Computed values

BLYP gives a S dopant on a Te site (4-fold site) in Sc3Te4 (space group Pbam) (1 of 16 replaced) (remark: doubtful: it includes the strain energy of another functional's geometry) a ΔE_sub of -0.99 eV.
HSE06 predicts that a Ga dopant on an As site in BaTaRuAs2 (space group I-4m2) (1 of 10 replaced) has a ΔE_sub of 1.47 eV.
WC gives a Pt dopant on a vanadium site in A15 V3Pd (space group Pm-3n) (1 of 24 replaced) (remark: doubtful: it includes the strain energy of another functional's geometry) a ΔE_sub of -0.95 eV.
PBEsol gives a Pd dopant on a Si site (12-fold site) in TiSi2 (space group C2/c) (1 of 20 replaced) a ΔE_sub of 0.27 eV.
LDA gives a Ta dopant on a Mg site in NiAs-type MgTe (1 of 36 replaced) (remark: doubtful: it includes the strain energy of another functional's geometry) a ΔE_sub of 3.55 eV.
r2SCAN predicts that Bi substituting for Y (site 1 of 2) in Y6SiS5 (space group C2/m) (1 in 18) has a ΔE_sub of 3.97 eV.
rVV10 gives P substituting for Se (site 6 of 7) in Hf3Zr2Se7Te3 (space group P3m1) (1 in 21) a ΔE_sub of 1.23 eV.
HSE06 gives an As dopant on a Sb site (next to 4 Ca and 8 Sb) in CaSb2 (space group Fddd) (1 of 16 replaced) (remark: doubtful: the cells may differ in a second way, such as a distortion that only some of them made, so their differences needn't come from the stated change) a ΔE_sub of -0.13 eV.
TM predicts that a N dopant on an O site (site 2 of 5) in SiO2 (space group Cmc21) (1 of 16 replaced) (remark: doubtful: it includes the strain energy of another functional's geometry) has a ΔE_sub of 5.05 eV.
PET-OMat-S (machine-learned potential) predicts that a Hf dopant on a Ta site in ScTaFe4 (space group F-43m) (1 of 4 replaced) has a ΔE_sub of -0.45 eV.
BEEF-vdW gives Nb substituting for Mo (site 1 of 3) in Mo2STe3 (space group P-6m2) (1 in 12) a ΔE_sub of -1.41 eV.
mBEEF predicts that a Re dopant on a Ti site in alpha-PbO2-type TiO2 (1 of 8 replaced) (remark: doubtful: it includes the strain energy of another functional's geometry) has a ΔE_sub of 6.52 eV.
vdW-DF2 predicts that a S dopant on an I site (site 2 of 3) in ZrI2Cl (space group Amm2) (1 of 16 replaced) has a ΔE_sub of -0.66 eV.
r2SCAN gives a Zn dopant on a Ni site (site 2 of 2) in ScSbNi2O6 (space group R3) (1 of 8 replaced) a ΔE_sub of -0.81 eV.
PBEsol gives a S dopant on an O site (site 2 of 3) in BaWO4 (space group P21/m) (1 of 16 replaced) a ΔE_sub of 2.68 eV.
MS-B86bl predicts that a Nb dopant on a Hf site in Hf2ZrTaSi2 (space group Fmm2) (1 of 12 replaced) (remark: doubtful: it includes the strain energy of another functional's geometry) has a ΔE_sub of 0.28 eV.
SevenNet-0 (machine-learned potential) gives Cd substituting for Nb in D022 NbPd3 (space group I4/mmm) (1 in 9) a ΔE_sub of 0.22 eV.
BEEF-vdW gives an Au dopant on a Co site in Zr5CoPb3 (space group P63/mcm) (1 of 4 replaced) (remark: doubtful: it includes the strain energy of another functional's geometry) a ΔE_sub of -0.24 eV.
HSE06+D3(BJ) predicts that a F dopant on an O site in BaP2O4H4 (space group Ccce) (1 of 16 replaced) has a ΔE_sub of 1.83 eV.
PET-OMAD-S (machine-learned potential) predicts that a P dopant on a N site (site 2 of 5) in Zr3Ti5N8 (space group F222) (1 of 16 replaced) has a ΔE_sub of 3.50 eV.
PBEsol predicts that a P dopant on a C site in Ti2VCN2 (space group I4mm) (1 of 5 replaced) has a ΔE_sub of 2.20 eV.
r2SCAN predicts that a Cr dopant on a B site in zinc-blende BP (1 of 27 replaced) has a ΔE_sub of 3.80 eV.
WC predicts that an Au dopant on a Zn site (site 2 of 2) in CdHg3Zn2S6 (space group P3m1) (1 of 6 replaced) (remark: doubtful: it includes the strain energy of another functional's geometry) has a ΔE_sub of 2.47 eV.
r2SCAN gives a Sn dopant on a Bi site (site 2 of 2) in LaScBi2O6 (space group R3) (1 of 6 replaced) a ΔE_sub of -0.12 eV.